[HSE06] diamond-cubic germanium (space group Fd-3m), F at an interstitial site paired with the vacancy, at the measured lattice, charge 0, spin 1/2, about Cs symmetry, nucleus: Ge with 4 Ge at 2.43 to 2.45 Å, 2.43 Å from the atom with the most spin (remark: sensitive to the k-mesh; the isotropic part lacks core polarization): isotropic hyperfine coupling A_iso of the ⁷³Ge nucleus = -9.55 MHz, ⁷³Ge dipolar hyperfine constant T (A∥ = a_iso + 2T) = -2.54 MHz
[HSE06] α-quartz germanium dioxide (space group P3_121), Y substituting for Ge paired with Si substituting for Ge, charge 0, spin 1/2, about C1 symmetry, nucleus: Ge with 4 O at 1.73 to 1.74 Å, 4.42 Å from the atom with the most spin (remark: a lower, rearranged state exists; the isotropic part lacks core polarization): isotropic hyperfine coupling A_iso of the ⁷³Ge nucleus = 0.75 MHz, ⁷³Ge dipolar hyperfine constant T (A∥ = a_iso + 2T) = -0.02 MHz
[PBEsol on HSE06 geometries] wurtzite aluminum nitride (space group P6_3mc), Mg substituting for Al paired with Ge substituting for Al, charge +1, spin 1/2, about Cs symmetry, nucleus: Ge with 4 N at 1.85 to 1.88 Å, part of the defect, 4.95 Å from the atom with the most spin (remark: the isotropic part lacks core polarization): isotropic hyperfine coupling A_iso of the ⁷³Ge nucleus = 0.43 MHz, ⁷³Ge dipolar hyperfine constant T (A∥ = a_iso + 2T) = -0.11 MHz
[HSE06] zinc-blende SiGe (space group F-43m), Nb on Si's site, an ordered alloy, charge 0, spin 1/2, about D2d symmetry, nucleus: Ge with 3 Si at 2.39 to 2.40 Å and 1 Nb at 2.54 Å, 2.54 Å from the atom with the most spin, mean of 4 alike (remark: the isotropic part lacks core polarization): isotropic hyperfine coupling A_iso of the ⁷³Ge nucleus = 15.5 MHz, ⁷³Ge dipolar hyperfine constant T (A∥ = a_iso + 2T) = 0.90 MHz